First-principles data

formula	space group	system	method	calculated min. direct gap [eV]
Li3AuO3	P42/mnm	on the lattice of Li3CuO3	hybrid DFT (HSE06)	3.761
Cd3PbS2Se2	Pm	-	HSE06@PBE	2.099